At the r2SCAN+rVV10 level, Ba2S3Y in No. 12 shows a maximum phonon wavenumber of 264 cm⁻¹, a mean phonon frequency of 159 cm⁻¹, a Debye temp. (from avg. phonon frequency) of 306 K, a maximum phonon gap of 40 cm⁻¹, a zero-point energy of 29.6 meV/atom and a c_V(298 K) of 0.308 J g⁻¹ K⁻¹.

According to r2SCAN+rVV10, Cl8Hg2PdRb2 in No. 12 has a maximum phonon wavenumber of 345 cm⁻¹, a maximum ω_LO(Γ) of 345 cm⁻¹, a mean phonon frequency of 136 cm⁻¹, a Debye temp. (from avg. phonon frequency) of 261 K, a maximum phonon gap of 68 cm⁻¹ and a zero-point energy of 25.3 meV/atom.

According to r2SCAN+rVV10, Ba2GeS2Se2 in No. 11 has a maximum phonon wavenumber of 411 cm⁻¹, a maximum ω_LO(Γ) of 409 cm⁻¹, a mean phonon frequency of 154 cm⁻¹, a Debye temp. (from avg. phonon frequency) of 295 K, a maximum phonon gap of 74 cm⁻¹ and a zero-point energy of 28.6 meV/atom.

At the DFT-r2SCAN level, SrMg2O3 in Immm shows a maximum phonon wavenumber of 679 cm⁻¹, a maximum ω_LO(Γ) of 679 cm⁻¹, a mean phonon frequency of 344 cm⁻¹, a Debye temp. (from avg. phonon frequency) of 660 K, a maximum phonon gap of 0 cm⁻¹ and a zero-point energy of 64.0 meV/atom.